Calculated properties

Task: estimate the r2SCAN+SOC result for CsInSe2 (C2/c).
Answer: volume per atom 38.5 Å³ per atom

Q: What does HSE06+D3(BJ) give for α-Bi2SeO5 (under uniaxial strain of +0.8% in the [001] direction)?
A: The calculated band gap is 4.09 eV.

Task: estimate the LDA result for Sn6SSeTe4 (P3m1) (with the lattice vectors of Ge6SSeTe4) (remark: doubtful).
Answer: average DOS within approximately ±0.4 eV of the Fermi level 0.199 states/eV per atom

Task: estimate the HSE06 result for Ga2CuAgSe2Te2 (C2).
Answer: volume per atom 26.4 Å³ per atom

Q: What does r2SCAN give for InKCs2Br2Cl2 (P2/m) (remark: doubtful)?
A: The directionally averaged hole effective mass (harmonic mean) is 1.398 m_0.

Task: estimate the PBEsol result for ZnMg3S3Se (R3m) (+1.5% biaxial strain in the (11-20) plane, other dimensions held).
Answer: lowest zone-centre optic mode frequency (negative when imaginary) 41.64 cm^-1, ε∞ (isotropic average) 4.790 and polarization-averaged long-wavelength refractive index 2.188

Q: What does r2SCAN+SOC give for MgGaAlSeS2Te (P1) (+1.6% biaxial strain in the (001) plane)?
A: The elastic strain energy is 1.780 meV per atom and the mean in-plane stress (negative in compression) is 0.684 GPa.

Q: What does QSGW give for ordered LiSr0.5Ca0.5As (P-3m1)?
A: The calculated band gap is 2.20 eV.